Computed values

[hybrid DFT (HSE06)] BaI₂ (space group Pnma): theoretical bandgap energy = 4.8 eV
[r²SCAN+U] Ba₄MnO₅ (space group P-1): formation energy per atom = -2.7 eV per atom
[hybrid DFT (HSE06)] InRbScSe₃ (space group C2/m): theoretical lowest direct bandgap = 2.34 eV, mass per unit volume = 3.86 g cm⁻³
[DFT (r2SCAN)] PtRh2O4 (space group R-3m) (remark: the magnetic order is undecided): magnetic moment per atom = 0.0 μ_B/atom
[DFT (r2SCAN)] As₂HfLu (space group P-4m2): formation energy per atom = -0.8 eV per atom
[r²SCAN+U] CuO₅Sr₂Ti (space group P4mm): V/N = 13 Å^3/atom
[r²SCAN+rVV10] CaCdMg₄P₄ (space group P-3m1): formation energy per atom = -0.8 eV per atom
[DFT (r2SCAN)] CdPbRb₂ (space group Cmcm): formation energy per atom = -0.3 eV per atom